Task: estimate the DFT-r2SCAN result for La3PbO(111) surface (space group No. 221).
Answer: work function 3.14 eV

Task: estimate the DFT-r2SCAN result for La2Ni2In(111) surface (space group No. 65) (spin-unpolarized).
Answer: work function 3.11 eV